Simulation summary

When TaSe2 in R-3m, rhombohedral (-2.25% axial strain along [11-20] at fixed cross-section) is calculated with r2SCAN+D3(BJ), the average nearest-neighbour interatomic distance is 2.580 Å, the shortest Se–neighbor distance in the first coordination shell is 2.580 Å and the distance from Se to its farthest first-shell neighbor is 2.589 Å.